Simulation summary

* Si at the coincidence interface of Mo(110) with TiN(001), substituting for Mo 3.2 Å from the interface plane, one solute atom per 0.84 nm², matched at 12:10 surface cells, rotated by 26.2°, TiN strained by -1.9% and -4.1%: DFT (r2SCAN) (remark: not checked against measurements; an idealized interface, with no sites tried inside the TiN) segregation energy from a substitutional site in bulk Mo (negative if bound) -0.38 eV
* amorphous InGaZnO4 generated with a cooling rate of 3 K/ps, O atom (bonded to 2 In and 1 Ga; 3.10 Å from the defect) at an O vacancy holding two H (charge 0; as two H on metals; the missing O was bonded to 3 Ga; nearest metals Ga at 1.6 Å, Ga at 2.1 Å, Ga at 2.8 Å, Ga at 2.9 Å and Zn at 3.3 Å): DFT (r2SCAN) (remark: not checked against measurements; a learned potential made the glass; includes a lasting rearrangement of the glass; with the core hole its sign may differ) initial-state O 1s binding-energy shift (relative to its element's mean in the defect-free film) -0.82 eV, initial-state O 1s binding-energy shift (relative to the same atom without the defect) 0.04 eV
* a (111) superlattice of rock-salt MgO and BeO, 5 and 1 cation planes in turn, stress-free, space group C2/m, pseudocubic axes a ≤ b ≤ c: DFT (LDA) (remark: the same calculation in PBEsol on the r2SCAN+rVV10 structure missed its lab check) optical permittivity along a 3.09, optical permittivity along b 3.09, optical permittivity along c 3.09
* reaction Ru(acac)(CO)* → Ru(CO)* + acac* on Al-terminated RuAl(100), acac: acetylacetonate: RPBE//rev-vdW-DF2 (remark: this method puts whole depositions too far uphill) reaction energy (each species adsorbed separately) 0.05 eV
* V_O in amorphous In-Ga-O (In:Ga = 1:1 at. ratio), 180-atom model no. 3: DFT (r2SCAN) (remark: a learned potential made the glass; not checked against measurements) mean energy over all O sites, relative to the most stable form found (charge +2, each only locally relaxed) 1.82 eV, standard deviation of the energy over all O sites (charge +2, each only locally relaxed) 0.83 eV
* non-crystalline In–Ga–Zn oxide with [In]:[Ga]:[Zn] = 1:2:1, O atom (neighbours Ga at 1.88 Å (which has 4 O), Ga at 1.94 Å (4 O), In at 2.19 Å (5 O), In at 2.43 Å (5 O); 2.96 Å from the defect) at an O vacancy holding one H (charge 0; as H on metal; the missing O was bonded to 3 In and 1 Ga; nearest metals Ga at 2.2 Å, In at 2.4 Å, In at 2.5 Å, In at 2.6 Å and Zn at 3.1 Å): HSE06 on r2SCAN geometries (remark: not checked against measurements; a learned potential made the glass; it may ionize in a larger cell; this form is never the stable one in HSE06) isotropic ¹⁷O hyperfine coupling -120 MHz, principal ¹⁷O hyperfine value (smallest in size) -107 MHz, principal ¹⁷O hyperfine value (middle in size) -108 MHz, principal ¹⁷O hyperfine value (largest in size) -144 MHz
* the reaction N2H4* + Br* → NH2NH* + HBr* on Mo(110) precovered with 3.6 Br per nm², 1.12 nm² cell: optB88-vdW//rev-vdW-DF2 (remark: the same calculation in rev-vdW-DF2 missed its lab check on clean surfaces' barriers; the clean surface's value is doubtful) energy of the transition state less that on the clean surface, both relative to the gas 0.32 eV
* Lu5Pt3 (P63/mcm), r2SCAN structure: DFT (r2SCAN) product ρλ of resistivity and mean free path (constant mean free path, along a) 24.3 ×10⁻¹⁶ Ω m², product ρλ of resistivity and mean free path (constant mean free path, along c) 12.5 ×10⁻¹⁶ Ω m², product ρλ of resistivity and mean free path (constant mean free path, from the conductivity's mean over directions) 18.5 ×10⁻¹⁶ Ω m²
* am-Al2O3 with a surface OH concentration of 7.2 per nm², Al atom (bonded to 2 C and Cl, and to O of the surface) of intact adsorbed AlMe2Cl, coverage 0.90 × 10¹⁴ cm⁻²: PBEsol ΔSCF on r2SCAN+rVV10 geometries (remark: its lab check passed, but had no case like this; one small patch, and a learned potential made the glass; the surface is metastable, as it has a lower form; a bond of the surface opens) core-level Al 2p3/2 binding-energy shift (relative to the substrate's own line) -0.62 eV
* gas-phase dissociative ionization e⁻ + AlCl2(StBu) → AlCl(StBu)⁺ (rearranged) + Cl + 2 e⁻: PBE0-D3(BJ)//ωB97X-D3(BJ) (remark: not checked against measurements) thermochemical threshold energy at 0 K 11.51 eV
* Sc/Ta-codoped Hf0.5Zr0.5O2 in the antipolar Pbca phase, 12.5 cation% Sc and 12.5 cation% Ta, 0 GPa, Hf12Zr12Sc4Ta4O64 quasirandom supercell, single configuration: HSE06 on r2SCAN+rVV10 geometries (remark: not checked against measurements) highest filled level relative to the polar Pca21 phase's (aligned at the anions) -0.09 eV, lowest empty level relative to the polar Pca21 phase's (aligned at the anions) -0.14 eV
* polar Pca2₁ phase of HfO2 with 3.12 cat.% Mg and compensating vacancies on 1.56% of O sites, in-plane cell vectors of the polar phase's (111) plane scaled by +1% biaxial strain, own orientation of lowest energy, one special quasi-random Hf31MgO63 cell: DFT (r2SCAN) (remark: not checked against measurements) computed band gap (counting any defect levels) 4.28 eV
* SiHCl3 on the bare Ta-terminated θ-TaN(0001) surface, non-dissociative adsorption, θ = 1.12 nm⁻²: vdW-DF2 (remark: the same calculation in r2SCAN+rVV10 missed its lab check; the surface is metastable, as it has a lower form; at best metastable, as a reacted form is lower in r2SCAN+rVV10) adsorption energy (negative if bound) -0.33 eV
* gaseous chloromethane (CH3Cl), Cl atom (bonded to C), isolated gas-phase molecule: RPBE ΔSCF on r2SCAN+rVV10 geometries core-level Cl 2p3/2 binding energy (from the vacuum level, calibrated to one measured line) 206.26 eV, core-level Cl 2p3/2 binding-energy shift (relative to Cl bonded to H in gaseous HCl) -1.13 eV
* gaseous MgCpBr, name: bromo(cyclopentadienyl)magnesium: ωB97M-V//ωB97X-D3(BJ) change in the cation's energy on relaxing from the neutral's geometry -0.38 eV
* amorphous HfO2 film surface with an areal OH density of 6.7/nm², reaction O-H* + HfI4 → O-HfI3* + HI at a full inhibitor layer of butylphosphonic acid (bound by BuPO3H2 + OH* → PC4H10O3* + H2O; 3.3 per nm²), 10 Pa gas pressure, 1.19 nm² cell: transition-state theory on HSE06-D3(BJ)//r2SCAN+rVV10 (remark: not checked against measurements; from a constrained structure, not a true saddle; one patch of a glass that a learned potential made; the true top may be higher; with estimated vibrations) log10 of the net rate per site in s⁻¹, ignoring competing reactions (150 °C) -2.8, log10 of the net rate per site in s⁻¹, ignoring competing reactions (250 °C) -2.7, log10 of the net rate per site in s⁻¹, ignoring competing reactions (350 °C) -2.6